formula, system, functional, Wiberg bond order from Mn to Cl, Wiberg bond order from Mn to hydroxide
[MnCl3(OH)]²⁻ in aqueous solution, "tetrahedral, sextet", ωB97M-V/SMD//B3LYP-D4 with no outer waters, 0.30, 0.32